We ran RPBE on the (001) surface of Co2Ge [Pnma] and found that its surface energy per unit area is 1.45 J/m2. When AuCd-type PtMo is calculated with r2SCAN+rVV10, the cell volume per atom is 15.0 A^3/atom. We ran r²SCAN on Ti2FePd9 [P4/mmm] and found that its heat of formation is -0.50 eV per atom. We ran r²SCAN on rhombohedral RuSr$_3$NaO$_6$ [R$\bar{3}$c] and found that its shear modulus is 60 GPa and its tensile modulus is 152 GPa. We ran DD-r2SCANH on Ca6TiO8 [Fm-3m] and found that its energy by which the lowest direct gap exceeds the band gap with the DD-r2SCANH functional is 0.00 eV. We ran HSE on orthorhombic Ga$_3$O$_3$N [Ima2] and found that its theoretical band-gap energy is 2.56 eV. When monoclinic CoMoC$_2$O$_4$N$_2$H$_8$ [P2$_1$/c] is calculated with r2SCAN+rVV10 (remark: the magnetic order is undecided), the largest atomic magnetic moment is 2.53 μB, the μ$_{0M}$ is 0.21 T and the energy by which FM order is favored over the best competing order is -1 meV per magnetic atom. When the monoclinic SnY$_3$Te$_2$ (10$\bar{1}$) surface [C2/c] is calculated with r²SCAN, the surface energy per unit area is 0.54 J/m2.